Calculated properties

1. rhombohedral NpAm6O12 (R-3, No. 148): r²SCAN+U states at the Fermi level per eV per atom of its element (Np 6d) 0.015, states at the Fermi level per eV per atom of its element (Np 5f) 0.24, states at the Fermi level per eV per atom of its element (Am 6d) 0.027, states at the Fermi level per eV per atom of its element (Am 5f) 1.14, states at the Fermi level per eV per atom of its element (O 2p) 0.12